At the optB86b-vdW on r²SCAN geometries level, vacancy-mediated migration of Fe in copper dialuminide (#140) (occupying the Al lattice site, associated with a missing Al atom) (remark: the same calculation in r2SCAN missed its lab check; an upper bound; a lower path may be missing) shows an Ea for diffusion at constant cv of 0.68 eV.

According to PBEsol on r²SCAN geometries, vacancy-mediated migration of Cu in Ti₂AlC (#194) (occupying the Al lattice site, associated with a missing Al atom) (remark: the same calculation in r2SCAN missed its lab check) has an Ea for diffusion at constant cv of 0.79 eV.

At the optB86b-vdW on r²SCAN geometries level, vacancy-mediated migration of Cu in Ta₄N₃ (#139) (alloy with ordered site occupancy, diffusing atom at a Ta lattice site, forming a pair with a missing Ta atom) (remark: the same calculation in r2SCAN missed its lab check) shows an Ea for diffusion at constant cv of 3.80 eV.

According to optB86b-vdW on r²SCAN geometries, Ag migration by the vacancy mechanism in TiSi2 (Fddd) (on Ti's site, paired with a vacancy of Ti, axes a < b < c) (remark: the same calculation in r2SCAN missed its lab check; an upper bound) has an Ea for diffusion at constant cv of 3.64 eV.

According to optB86b-vdW on r²SCAN geometries, vacancy-mediated migration of W in hafnium nitride (#225) (occupying the Hf lattice site, associated with a missing Hf atom) (remark: the same calculation in r2SCAN missed its lab check) has an Ea for diffusion at constant cv of 4.14 eV.

At the RPBE on r²SCAN geometries level, Li migration by the vacancy mechanism in RuAl (Pm-3m) (on Al's site, paired with a vacancy of Al) (remark: the same calculation in r2SCAN missed its lab check; a structure wasn't relaxed in its final electronic state; an upper bound; the vacancy wasn't relaxed in its final electronic state) shows an Ea for diffusion at constant cv of 2.74 eV.

According to RPBE on r²SCAN geometries, vacancy-mediated migration of Ti in molybdenum mononitride (#62) (substituting for Mo, with an Mo vacancy partner, cell setting b < c < a) (remark: the same calculation in r2SCAN missed its lab check; the perfect host can distort, which makes this less sure) has an Ea for diffusion at constant cv of 2.60 eV.

According to optB86b-vdW on r²SCAN geometries, vacancy-mediated migration of Cu in dimolybdenum nitride (#141) (occupying the Mo lattice site, associated with a missing Mo atom) (remark: the same calculation in r2SCAN missed its lab check; the host's order may not be its lowest; the perfect host can distort, which makes this less sure; may not be converged with the cell's size) has an Ea for diffusion at constant cv of 2.79 eV.

At the RPBE on r²SCAN geometries level, vacancy-mediated migration of Ga in titanium trialuminide (#139) (occupying the Al lattice site, associated with a missing Al atom) (remark: the same calculation in r2SCAN missed its lab check; an upper bound) shows an Ea for diffusion at constant cv of 0.84 eV.

At the r2SCAN level, vacancy-mediated migration of Ag in cobalt disilicide (#225) (occupying the Co lattice site, associated with a missing Co atom) (remark: this method missed its lab check; an upper bound) shows an Ea for diffusion at constant cv of 2.29 eV.

At the optB86b-vdW on r²SCAN geometries level, vacancy-mediated migration of Ag in nickel monosilicide (#62) (Si-substitutional, in a pair with V_Si, axes chosen so that c > a > b) (remark: the same calculation in r2SCAN missed its lab check; an upper bound) shows an Ea for diffusion at constant cv of 1.41 eV.

According to r2SCAN, vacancy-mediated migration of Cu in tantalum disilicide (#180) (occupying the Ta lattice site, associated with a missing Ta atom) (remark: this method missed its lab check; an upper bound) has an Ea for diffusion at constant cv of 5.29 eV.

At the optB86b-vdW on r²SCAN geometries level, vacancy-mediated migration of Si in titanium diboride (#191) (occupying the Ti lattice site, associated with a missing Ti atom) (remark: the same calculation in r2SCAN missed its lab check; may not be converged with the cell's size; an upper bound) shows an Ea for diffusion at constant cv of 4.10 eV.

At the RPBE on r²SCAN geometries level, vacancy-mediated migration of Al in iridium oxide (#136) (occupying the Ir lattice site, associated with a missing Ir atom) (remark: the same calculation in r2SCAN missed its lab check) shows an Ea for diffusion at constant cv of 4.12 eV.

At the r2SCAN level, W migration by the vacancy mechanism in VN (P-6m2) (on V's site, paired with a vacancy of V) (remark: this method missed its lab check) shows an Ea for diffusion at constant cv of 3.31 eV.

At the PBEsol on r²SCAN geometries level, vacancy-mediated migration of Ni in tantalum nitride (#187) (occupying the N lattice site, associated with a missing N atom) (remark: the same calculation in r2SCAN missed its lab check; may not be converged with the cell's size) shows an Ea for diffusion at constant cv of 1.90 eV.

At the RPBE on r²SCAN geometries level, vacancy-mediated migration of Al in zirconium diboride (#191) (occupying the Zr lattice site, associated with a missing Zr atom) (remark: the same calculation in r2SCAN missed its lab check; may not be converged with the cell's size) shows an Ea for diffusion at constant cv of 4.74 eV.

According to RPBE on r²SCAN geometries, vacancy-mediated migration of Si in titanium carbide (#225) (occupying the C lattice site, associated with a missing C atom) (remark: the same calculation in r2SCAN missed its lab check) has an Ea for diffusion at constant cv of 1.83 eV.

At the optB86b-vdW on r²SCAN geometries level, vacancy-mediated migration of Cu in titanium nitride (#225) (occupying the Ti lattice site, associated with a missing Ti atom) (remark: the same calculation in r2SCAN missed its lab check) shows an Ea for diffusion at constant cv of 2.96 eV.

According to PBEsol on r²SCAN geometries, vacancy-mediated migration of Sn in molybdenum disilicide (#139) (occupying the Si lattice site, associated with a missing Si atom) (remark: the same calculation in r2SCAN missed its lab check; may not be converged with the cell's size) has an Ea for diffusion at constant cv of 0.34 eV.

According to r2SCAN, vacancy-mediated migration of W in titanium silicon carbide (#194) (occupying the Si lattice site, associated with a missing Si atom) (remark: this method missed its lab check) has an Ea for diffusion at constant cv of 1.27 eV.

According to optB86b-vdW on r²SCAN geometries, Mo migration by the vacancy mechanism in WSi2 (I4/mmm) (on W's site, paired with a vacancy of W) (remark: the same calculation in r2SCAN missed its lab check; may not be converged with the cell's size; a structure wasn't relaxed in its final electronic state; an upper bound) has an Ea for diffusion at constant cv of 6.64 eV.

According to PBEsol on r²SCAN geometries, vacancy-mediated migration of Ru in niobium diboride (#191) (occupying the Nb lattice site, associated with a missing Nb atom) (remark: the same calculation in r2SCAN missed its lab check; an upper bound; a lower path may be missing) has an Ea for diffusion at constant cv of 5.01 eV.

According to PBEsol on r²SCAN geometries, vacancy-mediated migration of Si in niobium nitride (#187) (occupying the N lattice site, associated with a missing N atom) (remark: the same calculation in r2SCAN missed its lab check) has an Ea for diffusion at constant cv of 2.99 eV.

According to optB86b-vdW on r²SCAN geometries, vacancy-mediated migration of Co in tantalum hemicarbide (#164) (occupying the Ta lattice site, associated with a missing Ta atom) (remark: the same calculation in r2SCAN missed its lab check) has an Ea for diffusion at constant cv of 2.20 eV.

According to RPBE on r²SCAN geometries, vacancy-mediated migration of Si in tantalum carbide (#225) (occupying the C lattice site, associated with a missing C atom) (remark: the same calculation in r2SCAN missed its lab check) has an Ea for diffusion at constant cv of 2.99 eV.

According to PBEsol on r²SCAN geometries, vacancy-mediated migration of Mg in nickel monoaluminide (#221) (occupying the Ni lattice site, associated with a missing Ni atom) (remark: the same calculation in r2SCAN missed its lab check; an upper bound) has an Ea for diffusion at constant cv of 2.60 eV.

According to optB86b-vdW on r²SCAN geometries, vacancy-mediated migration of Co in molybdenum phosphide (#187) (occupying the Mo lattice site, associated with a missing Mo atom) (remark: the same calculation in r2SCAN missed its lab check) has an Ea for diffusion at constant cv of 3.63 eV.

At the RPBE on r²SCAN geometries level, Al migration by the vacancy mechanism in NbC (Fm-3m) (on Nb's site, paired with a vacancy of Nb) (remark: the same calculation in r2SCAN missed its lab check; the ideal crystal is unstable in this method) shows an Ea for diffusion at constant cv of 4.48 eV.

According to r2SCAN, vacancy-mediated migration of Ag in ditantalum nitride (#162) (occupying the Ta lattice site, associated with a missing Ta atom) (remark: this method missed its lab check) has an Ea for diffusion at constant cv of 3.63 eV.

At the optB86b-vdW on r²SCAN geometries level, vacancy-mediated migration of W in Ti₂CN (#141) (alloy with ordered site occupancy, diffusing atom at a Ti lattice site, forming a pair with a missing Ti atom) (remark: the same calculation in r2SCAN missed its lab check) shows an Ea for diffusion at constant cv of 4.36 eV.

According to r2SCAN, vacancy-mediated migration of Ti in ditungsten nitride (#141) (occupying the W lattice site, associated with a missing W atom) (remark: this method missed its lab check; may be off by 1 eV or more, as the host rearranges round the W vacancy; the host's order may not be its lowest; the ideal crystal is unstable in this method) has an Ea for diffusion at constant cv of 5.10 eV.